Calculated properties

- SnSi<sub>3</sub> (R-3m): GFN1-xTB (tight binding) cell volume per atom 24.0 Å³/atom
- InGaNAs (R3m): SevenNet-l3i5 (machine-learned potential) cell volume per atom 19.6 Å³/atom
- GeSiO4 (F-43m): MS2 cell volume per atom 19.2 Å³/atom
- RuCo<sub>5</sub> (P-3m1), biaxial ε<sub>∥</sub> = -1.2%, (0001) plane: PBE cell volume per atom 11.3 Å³/atom